DFT results

Q: What does r2SCAN+U+V (U and V by linear response) give for CrInO₃ (R3c) (element: Cr)?
A: The maximum atomic moment m_max within r²SCAN+U+V is 2.51 μ_B.